Calculated properties

* KInH4(210) slab (Pnma): r2SCAN meta-GGA surface energy γ 0.13 J/m²
* LiScNiGe (F-43m), (110) surface, no spin: r2SCAN+rVV10 (remark: may be polar) surface energy γ 1.58 J/m²
* GaAlSe3(10-11) slab (P31c): r2SCAN+rVV10 (remark: may be polar) surface energy γ 0.63 J/m²
* alpha-BaAl2Ge2(100) slab: r2SCAN meta-GGA surface energy γ 0.83 J/m²
* YPd2Cu6Au4(013) slab (Immm): r2SCAN meta-GGA surface energy γ 1.34 J/m²
* silver indium telluride(102) slab (I-42d): r2SCAN meta-GGA surface energy γ 0.31 J/m²
* TiSi17N24(10-1) slab (Pm): r2SCAN meta-GGA (remark: may be polar) surface energy γ 2.04 J/m²
* Zn7Ge(SH)12Cl4(110) slab (C2): r2SCAN meta-GGA surface energy γ 0.27 J/m²
* KBa7V4O16TeI (P1), (11-2) surface: r2SCAN meta-GGA surface energy γ 0.43 J/m²
* barium aluminum tantalate(110) slab (Fm-3m): r2SCAN meta-GGA (remark: may be polar) surface energy γ 3.40 J/m²
* Sc4RhSn4(20-1) slab (C2/m): r2SCAN meta-GGA surface energy γ 0.79 J/m²
* NaCrF6(102) slab (Pnma): r2SCAN+U+rVV10 surface energy γ 0.26 J/m²
* Ag16HfTa14MoO48(01-12) slab (R3): r2SCAN meta-GGA (remark: may be polar) surface energy γ 1.22 J/m²
* MoNiPd(021) slab (Pmmn), non-spin-polarized: r2SCAN meta-GGA surface energy γ 2.34 J/m²
* ScNi3Cu2 (Cmmm), (131) surface, no spin: r2SCAN meta-GGA surface energy γ 1.91 J/m²
* Sr3Nb2O7(001) slab (I4/mmm): r2SCAN+rVV10 surface energy γ 1.00 J/m²